{"formula": "bare GaN(10-10) surface", "case": "C atom (bonded to O and Co, and to N of the surface) of intact adsorbed CoCp(CO)2, coverage 1.01 × 10¹⁴ cm⁻²", "xc": "r2SCAN ΔSCF on r2SCAN+rVV10 geometries", "remark": "not checked against measurements", "initial-state part of the C 1s shift (relative to C bonded to O and Co in gaseous CoCp(CO)2) [eV]": 1.10}
{"formula": "hydroxylated (-111) surface of monoclinic HfO₂ (2.3 terminal OH/nm², 2.3 bridging OH/nm², 2.3 H₂O/nm²)", "case": "C atom (in C4F5; bonded to 2 F and C) of reacted hexafluorobutadiene (split into F (on Hf) and C4F5 (on O)), coverage 0.76 × 10¹⁴ cm⁻²", "xc": "r2SCAN ΔSCF on r2SCAN+rVV10 geometries", "remark": "not checked against measurements; other products may be lower", "C 1s BE shift due to initial-state effects (ref. C bound to 2 F and C in C₄F₆ vapour) [eV]": -0.94}